First-principles data

Q: What does r²SCAN on HSE06 geometries give for a nearest-neighbor N_O–Mg_Al pair in alpha-alumina [R-3c] (charge +3, spin 1/2, about C1 symmetry, nucleus: Al with 6 O at 1.84 to 1.97 Å, 2.73 Å from the atom with the most spin) (remark: the isotropic part lacks core polarization)?
A: The ²⁷Al Fermi contact coupling A_iso is 19.0 MHz and the b(²⁷Al) = (A_∥ − A_iso)/2 is 2.43 MHz.

Task: estimate the PBEsol on HSE06 geometries result for a nearest-neighbor Ge_Al–Ge_Al pair in aluminum nitride (AlN) (charge -1, spin 1/2, about Cs symmetry, nucleus: Al with 4 N at 1.85 to 1.89 Å, 5.0 Å from the atom with the most spin) (remark: this charge is never the stable one; the isotropic part lacks core polarization).
Answer: ²⁷Al Fermi contact coupling A_iso 15.1 MHz and b(²⁷Al) = (A_∥ − A_iso)/2 0.61 MHz

Task: estimate the r²SCAN on HSE06 geometries result for a nearest-neighbor Al_Ge–Al_Ge pair in rutile germanium dioxide [P42/mnm] (charge -1, spin 1/2, about Cs symmetry, nucleus: Al with 6 O at 1.84 to 2.01 Å, part of the defect, 2.01 Å from the atom with the most spin) (remark: the isotropic part lacks core polarization).
Answer: ²⁷Al Fermi contact coupling A_iso -12.2 MHz and b(²⁷Al) = (A_∥ − A_iso)/2 0.53 MHz

Q: What does r²SCAN on HSE06 geometries give for a nearest-neighbor F_O–Al_Hf pair in hafnium oxide (HfO2) [Pca21] (charge +1, spin 1/2, on the O site with 3 Hf at a mean 2.10 Å, about C1 symmetry, nucleus: Al with 5 O at 1.88 to 1.98 Å, part of the defect, 1.89 Å from the atom with the most spin) (remark: a lower, rearranged state exists; the electron may be partly the host's own; the isotropic part lacks core polarization)?
A: The ²⁷Al Fermi contact coupling A_iso is -31.1 MHz and the b(²⁷Al) = (A_∥ − A_iso)/2 is 0.61 MHz.